rhombohedral As2B5Bi2Sb in R3m, (0001) in-plane biaxial strain of +1% by HSE06 → theoretical minimum direct band gap 0.958 eV
tetragonal AsCuFSr in P4/nmm by PBEsol → bulk modulus B 67 GPa
hexagonal AuIn2PtTi2 in P-6m2 by r2SCAN → bulk resistivity at room temperature 37 micro-ohm cm
Pb2Si in I-4m2 by PET-OMat-S (machine-learned potential) → bulk modulus B 36 GPa
Cd2Zn2STe2Se in Pm by HSE06 → theoretical band gap 1.0 eV
monoclinic Al2Cu2STe3 in C2 by LDA → effective mass of electrons 0.14 m0
tetragonal AlNi4PPd in P4/mmm by PBEsol → ΔEf -0.6 eV atom⁻¹
monoclinic GaInN6Y4 in Cm by LDA (remark: doubtful: it includes the strain energy of another functional's geometry) → ΔEf -1.4 eV atom⁻¹